DFT results

- interface-adjacent O vacancy for o-Hf0.5Zr0.5O2(100) on a-SiO2, in orthorhombic Hf0.5Zr0.5O2, 0.7 Å from interface 1, at a mixed 1Hf/1Zr coordinated site: HSE06 hybrid DFT (remark: one site in one model; this method missed its lab check) vertical level above valence band of orthorhombic Hf0.5Zr0.5O2 (charge 0 to +1) 3.75 eV, Franck-Condon shift in the final state of the 0 → +1 charge transition 1.13 eV, configuration coordinate displacement ΔQ for the +1/0 transition 4.3 amu^½ Å